First-principles data

SOGGA11 gives Al2SnI4Br2 [P1] (remark: doubtful: it includes the strain energy of another functional's geometry) an energy of mixing from Al2SnI6 and Al2SnBr6 in the R3 structure of 3.060 meV/atom.